Calculated properties

* BaCa2Zn2CdSn [R3m]: GGA-PBEsol density of states within about 0.2 eV of the Fermi level 0.667 states/eV per atom, shear modulus (Hill average) 17.94 GPa, Young's modulus (Hill average) 45.37 GPa, elastic constant C11 69.68 GPa, elastic constant C12 23.74 GPa, elastic constant C13 21.81 GPa
* Ti2Co3Ni2Al3 [P4mm], +4.5% uniaxial strain along [100]: GGA-PBEsol density of states within about 0.2 eV of the Fermi level 0.757 states/eV per atom, spin polarisation near the Fermi level -3.35 %, largest spin moment on one atom 0.445 μB, energy relative to the unstrained cell 5.900 meV/atom, uniaxial stress, positive in tension 3.860 GPa
* Ag4CoAl5 [P4/mmm]: rMS-RPBEl density of states within about 0.2 eV of the Fermi level 0.304 states/eV per atom, spin polarisation near the Fermi level -1.12 %, largest spin moment on one atom 0.842 μB
* ReCl6 [P-31m]: LDA density of states within about 0.2 eV of the Fermi level 0.780 states/eV per atom, spin polarisation near the Fermi level 33.90 %